DFT results

* monoclinic SnGe2F6 (C2/c), hole-type charge carriers: r²SCAN + SOC thermopower S with 1e+18 carriers/cm³ at 900 K 762 μV/K, thermopower S with 1e+19 carriers/cm³ at 900 K 563 μV/K, thermopower S with 1e+20 carriers/cm³ at 900 K 365 μV/K, thermopower S with 1e+21 carriers/cm³ at 900 K 166 μV/K
* trigonal YMgCuP2 (P3m1), conduction electrons: r²SCAN + SOC (remark: The undoped crystal's own electrons and holes change the coefficient by 10 μV/K or more up to 10¹⁹ per cm³ at 600 K and up to 10²⁰ at 900 K, and the second set's often at heavier doping and lower temperature too. Those values, of which some even have their sign reversed, hang on the gap, and on giving electrons and holes the same relaxation time. r2SCAN usually makes a gap too narrow. HSE06 gives these bands a gap of 0.77 eV) thermopower S with 1e+18 carriers/cm³ at 900 K 8 μV/K, thermopower S with 1e+19 carriers/cm³ at 900 K -127 μV/K, thermopower S with 1e+20 carriers/cm³ at 900 K -280 μV/K, thermopower S with 1e+21 carriers/cm³ at 900 K -134 μV/K
* glaserite-type K3Na(SeO4)2 (P-3m1), holes: HSE06 + SOC (remark: The holes are so heavy that they may hop rather than move in bands, which the calculation assumes) thermopower S with 1e+18 carriers/cm³ at 900 K 902 μV/K, thermopower S with 1e+19 carriers/cm³ at 900 K 703 μV/K, thermopower S with 1e+20 carriers/cm³ at 900 K 505 μV/K, thermopower S with 1e+21 carriers/cm³ at 900 K 306 μV/K
* tetragonal CuAlGeSe4 (I-4), conduction electrons: HSE06 + SOC thermopower S with 1e+18 carriers/cm³ at 900 K -652 μV/K, thermopower S with 1e+19 carriers/cm³ at 900 K -454 μV/K, thermopower S with 1e+20 carriers/cm³ at 900 K -263 μV/K, thermopower S with 1e+21 carriers/cm³ at 900 K -108 μV/K
* tetragonal ScGe2TaO8 (I-4m2), conduction electrons: r²SCAN + SOC thermopower S with 1e+18 carriers/cm³ at 900 K -780 μV/K, thermopower S with 1e+19 carriers/cm³ at 900 K -582 μV/K, thermopower S with 1e+20 carriers/cm³ at 900 K -384 μV/K, thermopower S with 1e+21 carriers/cm³ at 900 K -189 μV/K
* cubic Ba2DySbO6 (Fm-3m), hole-type charge carriers: HSE06 thermopower S with 1e+18 carriers/cm³ at 900 K 846 μV/K, thermopower S with 1e+19 carriers/cm³ at 900 K 648 μV/K, thermopower S with 1e+20 carriers/cm³ at 900 K 450 μV/K, thermopower S with 1e+21 carriers/cm³ at 900 K 251 μV/K
* tysonite lanthanum(III) fluoride (P-3c1), hole-type charge carriers: HSE06 + SOC thermopower S with 1e+18 carriers/cm³ at 900 K 809 μV/K, thermopower S with 1e+19 carriers/cm³ at 900 K 611 μV/K, thermopower S with 1e+20 carriers/cm³ at 900 K 413 μV/K, thermopower S with 1e+21 carriers/cm³ at 900 K 224 μV/K
* hexagonal CsSmO2 (P63/mmc), hole-type charge carriers: r²SCAN + SOC thermopower S with 1e+18 carriers/cm³ at 900 K 899 μV/K, thermopower S with 1e+19 carriers/cm³ at 900 K 701 μV/K, thermopower S with 1e+20 carriers/cm³ at 900 K 503 μV/K, thermopower S with 1e+21 carriers/cm³ at 900 K 307 μV/K
* monoclinic CaLa2PdO6 (P21/c), hole-type charge carriers: HSE06 + SOC thermopower S with 1e+18 carriers/cm³ at 900 K 829 μV/K, thermopower S with 1e+19 carriers/cm³ at 900 K 631 μV/K, thermopower S with 1e+20 carriers/cm³ at 900 K 433 μV/K, thermopower S with 1e+21 carriers/cm³ at 900 K 235 μV/K
* triclinic CdC2O4·3H2O (P-1), conduction electrons: HSE06 + SOC (remark: The electrons are so heavy that they may hop rather than move in bands, which the calculation assumes) thermopower S with 1e+18 carriers/cm³ at 900 K -802 μV/K, thermopower S with 1e+19 carriers/cm³ at 900 K -604 μV/K, thermopower S with 1e+20 carriers/cm³ at 900 K -405 μV/K, thermopower S with 1e+21 carriers/cm³ at 900 K -203 μV/K
* tetragonal ordered CuIn0.5Al0.5Te2 (I-42m), conduction electrons: HSE06 + SOC thermopower S with 1e+18 carriers/cm³ at 900 K -529 μV/K, thermopower S with 1e+19 carriers/cm³ at 900 K -341 μV/K, thermopower S with 1e+20 carriers/cm³ at 900 K -167 μV/K, thermopower S with 1e+21 carriers/cm³ at 900 K -69 μV/K
* orthorhombic MgPt3O6 (Cmmm), conduction electrons: HSE06 + SOC thermopower S with 1e+18 carriers/cm³ at 900 K -332 μV/K, thermopower S with 1e+19 carriers/cm³ at 900 K -600 μV/K, thermopower S with 1e+20 carriers/cm³ at 900 K -410 μV/K, thermopower S with 1e+21 carriers/cm³ at 900 K -216 μV/K
* NaZnF3 (Pnma), electrons: r²SCAN + SOC thermopower S with 1e+18 carriers/cm³ at 900 K -547 μV/K, thermopower S with 1e+19 carriers/cm³ at 900 K -350 μV/K, thermopower S with 1e+20 carriers/cm³ at 900 K -166 μV/K
* sulvanite-type copper tantalum sulfide, hole-type charge carriers: r²SCAN + SOC thermopower S with 1e+18 carriers/cm³ at 900 K 761 μV/K, thermopower S with 1e+19 carriers/cm³ at 900 K 563 μV/K, thermopower S with 1e+20 carriers/cm³ at 900 K 366 μV/K, thermopower S with 1e+21 carriers/cm³ at 900 K 183 μV/K
* cubic dimagnesium stannide, hole-type charge carriers: r²SCAN + SOC (remark: The undoped crystal's own electrons and holes change the coefficient by 10 μV/K or more up to 10¹⁹ per cm³ at 300 K, up to 10²⁰ at 600 K and up to 10²⁰ at 900 K, and the second set's often at heavier doping and lower temperature too. Those values, of which some even have their sign reversed, hang on the gap, and on giving electrons and holes the same relaxation time. r2SCAN usually makes a gap too narrow. HSE06 gives these bands a gap of 0.03 eV) thermopower S with 1e+18 carriers/cm³ at 900 K -54 μV/K, thermopower S with 1e+19 carriers/cm³ at 900 K -36 μV/K, thermopower S with 1e+20 carriers/cm³ at 900 K 105 μV/K, thermopower S with 1e+21 carriers/cm³ at 900 K 90 μV/K
* rhombohedral bismuth trisulfide (R-3c), hole-type charge carriers: r²SCAN + SOC (remark: The undoped crystal's own electrons and holes change the coefficient by 10 μV/K or more up to 10¹⁸ per cm³ at 600 K and up to 10¹⁹ at 900 K, and the second set's often at heavier doping and lower temperature too. Those values hang on the gap, and on giving electrons and holes the same relaxation time. r2SCAN usually makes a gap too narrow. HSE06 gives these bands a gap of 0.86 eV) thermopower S with 1e+18 carriers/cm³ at 900 K 236 μV/K, thermopower S with 1e+19 carriers/cm³ at 900 K 328 μV/K, thermopower S with 1e+20 carriers/cm³ at 900 K 169 μV/K, thermopower S with 1e+21 carriers/cm³ at 900 K 69 μV/K
* Mg2TaN3 (C2/c), electrons: HSE06 + SOC thermopower S with 1e+18 carriers/cm³ at 900 K -648 μV/K, thermopower S with 1e+19 carriers/cm³ at 900 K -450 μV/K, thermopower S with 1e+20 carriers/cm³ at 900 K -257 μV/K, thermopower S with 1e+21 carriers/cm³ at 900 K -96 μV/K
* UO2(H2AsO4)2·H2O (C2/c), electrons: r²SCAN + SOC (remark: The electrons are so heavy that they may hop rather than move in bands, which the calculation assumes) thermopower S with 1e+18 carriers/cm³ at 900 K -818 μV/K, thermopower S with 1e+19 carriers/cm³ at 900 K -620 μV/K, thermopower S with 1e+20 carriers/cm³ at 900 K -421 μV/K, thermopower S with 1e+21 carriers/cm³ at 900 K -218 μV/K
* monoclinic HfTi2Ni3PdAs4 (Pm), hole-type charge carriers: r²SCAN + SOC (remark: The undoped crystal's own electrons and holes change the coefficient by 10 μV/K or more up to 10²⁰ per cm³ at 300 K, up to 10²¹ at 600 K and up to 10²¹ at 900 K, and the second set's often at heavier doping and lower temperature too. Those values, of which some even have their sign reversed, hang on the overlap, and on giving electrons and holes the same relaxation time. r2SCAN can close a real gap. HSE06 gives these bands no gap) thermopower S with 1e+18 carriers/cm³ at 900 K -2 μV/K, thermopower S with 1e+19 carriers/cm³ at 900 K -2 μV/K, thermopower S with 1e+20 carriers/cm³ at 900 K 2 μV/K, thermopower S with 1e+21 carriers/cm³ at 900 K 28 μV/K
* trigonal ordered Ge0.125Si0.875O2 (P3121), hole-type charge carriers: r²SCAN + SOC (remark: The holes are so heavy that they may hop rather than move in bands, which the calculation assumes) thermopower S with 1e+18 carriers/cm³ at 900 K 888 μV/K, thermopower S with 1e+19 carriers/cm³ at 900 K 690 μV/K, thermopower S with 1e+20 carriers/cm³ at 900 K 492 μV/K, thermopower S with 1e+21 carriers/cm³ at 900 K 295 μV/K
* tetragonal ordered Hg0.5Zn0.5S (I-42d), conduction electrons: r²SCAN + SOC thermopower S with 1e+18 carriers/cm³ at 900 K -375 μV/K, thermopower S with 1e+19 carriers/cm³ at 900 K -193 μV/K, thermopower S with 1e+20 carriers/cm³ at 900 K -71 μV/K
* rhombohedral ordered Ba0.5Sr0.5SeO3 (R-3), hole-type charge carriers: HSE06 + SOC thermopower S with 1e+18 carriers/cm³ at 900 K 752 μV/K, thermopower S with 1e+19 carriers/cm³ at 900 K 554 μV/K, thermopower S with 1e+20 carriers/cm³ at 900 K 356 μV/K, thermopower S with 1e+21 carriers/cm³ at 900 K 164 μV/K
* orthorhombic SrCaMgAsP (Cmc21), hole-type charge carriers: r²SCAN + SOC thermopower S with 1e+18 carriers/cm³ at 900 K 655 μV/K, thermopower S with 1e+19 carriers/cm³ at 900 K 458 μV/K, thermopower S with 1e+20 carriers/cm³ at 900 K 270 μV/K, thermopower S with 1e+21 carriers/cm³ at 900 K 119 μV/K
* tetragonal ordered LiTa0.5Nb0.5O3 (P4mm), conduction electrons: HSE06 + SOC thermopower S with 1e+18 carriers/cm³ at 900 K -652 μV/K, thermopower S with 1e+19 carriers/cm³ at 900 K -454 μV/K, thermopower S with 1e+20 carriers/cm³ at 900 K -256 μV/K, thermopower S with 1e+21 carriers/cm³ at 900 K -74 μV/K